Calculated properties

[PBE0-D3(BJ)] gas-phase reaction Zr(NMe2)4(PMe3) → Zr(NMe2)4 + PMe3: length of the Zr-P bond to the dissociating ligand before dissociation = 2.940 Å, total WMBO to the leaving ligand = 0.28, relaxed force constant (1/compliance constant) of the scissile bond = 42 N/m, Q_Bader(L), L = leaving ligand, reactant geometry = 0.05 e, electronic dissociation energy to frozen fragments = 86 kJ mol⁻¹